Calculated properties

r²SCAN gives CeSrN2 (space group R-3m) a m* of holes parallel to the (001) plane of 1.0 m0 and a mh* (∥ c) of 1.4 m0. r²SCAN+rVV10 gives manganese diselenide (space group Cmce) an interband part of Im ε(ω) at a photon energy of 3 eV of 11 and an interband part of Im ε(ω) at a photon energy of 5 eV of 5.4. r²SCAN predicts that LaOSe (space group I4/mmm) has a formation enthalpy of -2.8 eV per atom. r²SCAN shifted to the HSE06 gap predicts that LaFr3F6 (space group C2/m) has a RI (long-wavelength limit) of 1.52, an optical dielectric constant of 2.31, a 589 nm refractive index of 1.53, a long-wavelength Δn of 0.003, a double refraction for 589 nm light of 0.003 and a constringence of 74. r²SCAN predicts that RhYF6 (space group R-3) has an effective mass of electrons of 2.30 m0. r²SCAN+rVV10 shifted to the HSE06 gap gives Sn2ZrBr8 (space group C2/m) a direct absorption edge (α = 1 μm⁻¹) of 3.01 eV, a calculated blueshift of the absorption onset from the bandgap of 0.16 eV, a direct absorption edge (α = 10 μm⁻¹) of 3.05 eV, an α at 589 nm (direct transitions only) of 0.00 per μm and an ideal PCE at 0.5 μm absorber thickness (direct transitions only) of 4.2 %. r²SCAN gives GaRuSr2N (space group P4/mmm) a closest Ru–N contact distance of 1.90 Å, a closest Sr–N contact distance of 2.69 Å and a closest Sr–Ga contact distance of 3.29 Å. r²SCAN predicts that CuCeCaS4 (space group P21/m) has a n(Ce 5d) per atom summed over filled states of 2.1, a n(Ce 4f) per atom summed over filled states of 1.0, a band center ε_4f − EF of occupied Ce states of -1.14 eV, a n(Cu 3d) per atom summed over filled states of 9.6, a band center ε_3d − EF of occupied Cu states of -2.79 eV and a n(S 3p) per atom summed over filled states of 4.7. r²SCAN with spin–orbit coupling gives RhPt3 (space group Pm-3m) an orbital moment per Rh atom (M ∥ a) of 0.054 Bohr magnetons and an orbital moment per Pt atom (M ∥ a) of 0.069 Bohr magnetons. r²SCAN predicts that HfNaKS3 (space group C2/m) has a formation enthalpy of -1.7 eV per atom. r²SCAN predicts that Al8Pd4Y (space group I4/mmm) has a R at λ = 450 nm of 51 %, a R at λ = 550 nm of 52 %, a R at λ = 633 nm of 57 % and a R at λ = 650 nm of 57 %. r²SCAN predicts that AlAgScY (space group F-43m) has a calculated E_gap of 0.0 eV.